DFT results

When a zinc atom occupying an aluminum lattice site in Al4 La1 Rh1 Si2 (P4/mmm, #123) (1 out of 16) is calculated with r2SCAN meta-GGA, the a-axis lattice constant is 4.235 angstrom, the lattice parameter c is 8.087 angstrom, the mean dopant-site bond length (CN = 9) is 2.767 angstrom and the change in cell volume per atom is -0.092 %.